DFT results

## Pt2AuCu3 (P4/mmm)
DFT (LDA) results
remark: doubtful: it includes the strain energy of another functional's geometry
E_form: -0.08 eV per atom

## RuPtGaGe (F-43m)
MACE-MPA-0 (machine-learned potential) results
E_form: -0.24 eV per atom

## MgLaNi2Sb2 (P-3m1)
RPA@r2SCAN results
E_form: -0.70 eV per atom

## Pb2Zn2Se3Te (R3m)
DFT (r2SCAN) results
E_form: -0.54 eV per atom